Calculated properties

Task: estimate the r²SCAN+rVV10+SOC result for the (010) surface of Ti3Ru in Cmcm (4.4 Å film) (remark: doubtful: it includes the strain energy of another functional's geometry).
Answer: surface energy per unit area 2.35 J/m2

Task: estimate the HSE06+D3(BJ) result for a neutral Sb-on-S antisite (site 1 of 2) in Sb6S2Se3Te4 in P1 (30-atom cell).
Answer: calculated occupied-unoccupied gap 0.000 eV

Task: estimate the PBEsol+D3(BJ) result for the (001) surface of LiO2 in Pbca (3.7 Å film).
Answer: electron affinity χ 5.16 eV

Task: estimate the PBEsol result for a neutral F vacancy defect (VF) in Fr₂LiAlF₆ in P3̄m1 (30-atom supercell).
Answer: total spin magnetic moment of the cell 1 μ_B and maximum site-projected spin moment 0.056 μ_B

Q: What does r²SCAN give for La₃ZnN in R3̄c?
A: The ΔE_f is -0.80 eV atom⁻¹.

Q: What does r²SCAN give for a neutral Mo vacancy (next to 4 Ta and 4 W) in Ta3W2Mo4 in P-3m1 (36-atom cell)?
A: The average outward displacement of the defect's nearest neighbors is -0.051 Å and the largest displacement of a host atom is 0.142 Å.

Task: estimate the rev-vdW-DF2 result for neutral antisite S on the Sn sublattice (SSn) in Ag₂CdSnS₂Se₂ in C2 (32-atom supercell).
Answer: calculated largest gap near E_F 0.218 eV and calculated occupied-unoccupied gap 0.218 eV

Q: What does optB86b-vdW give for YScAlIn₃Te₆ in C2?
A: The calculated band-gap energy is 0.00 eV.

Task: estimate the PBEsol result for a (112̄0)-oriented film of aluminum diboride (AlB₂) (≈8 Å thick, Al → Cd substitution at the outermost Al sites).
Answer: calculated band-gap energy 0.00 eV

Task: estimate the HSE06 result for a (10-10) film of CoPd (about 9 Å thick ({211} on the underlying cubic axes), with Pt for the outermost Pd).
Answer: net spin moment 1.18 μB per atom

Q: What does r²SCAN+SOC give for Ca₅Cu₂Cd in Fmmm?
A: The mean density of states in a window of roughly ±0.4 eV centred on E_F is 0.654 states/eV per atom.

Task: estimate the r²SCAN result for a (010)-oriented surface of strontium carbonate (SrCO₃) in P2₁/m (5.1 Å thick film).
Answer: surface energy per unit area 0.76 J/m2

Task: estimate the HSE06 result for ordered Hf₂Ni₂AlSb₀.₅As₀.₅ in I4̄.
Answer: B_0 142 GPa

Task: estimate the r²SCAN result for CsCl-type LaTl in Pm3̄m.
Answer: lattice parameter along the a axis 3.978 Å, D_calc 9.055 g cm⁻³, avg. NN distance r_NN 3.445 Å and shortest interatomic distance d_min 3.445 Å
Measurements on it find a = 3.92 Å (B2).

Q: What does PBEsol give for CsNaTlSb in R3m?
A: The atomic volume is 38.0 Å^3/atom.

Q: What does LDA give for the neutral C interstitial (Cᵢ) in NbIrCo₄ in F4̄3m (24-atom supercell)?
A: The mean density of states in a window of roughly ±0.4 eV centred on E_F is 1.487 states/eV per atom, the spin polarisation of the electronic states near the Fermi level is -32.25 %, the total spin magnetic moment of the cell is 14.14 μ_B and the maximum site-projected spin moment is 1.016 μ_B.